First-principles data

Ba2Sr2Cu (P4/mmm), Sr_Ba^{0} (14-fold site), 30-atom cell, from the pure elements
functional: HSE
remark: doubtful: it includes the strain energy of another functional's geometry
defect formation energy: -0.01 eV